Computed values

CoRuNiAl (P4/mmm), 2 + 2 superlattice; TM (remark: doubtful: it includes the strain energy of another functional's geometry); formation energy from the elements -0.20 eV/atom